Compound, Symmetry, Method, Remark, Energy of formation [eV per atom], lab value
Y4SnBiS2, P2/m, PET-OMAD-S (machine-learned potential), -, -1.47, -
cubic Ti2MoNi intermetallic, "Fm-3m, no. 225", DFT (PBEsol), -, -0.30, -
tetragonal manganese telluride MnTe, "P42/mnm, no. 136", DFT (PBEsol), not the ground state, 0.18, "MnTe (P63/mmc): formation enthalpy -26.6 kcal/mol (298 K, calorimetry)"
Mg4STe3, P3m1, PET-OMat-S (machine-learned potential), -, -0.97, -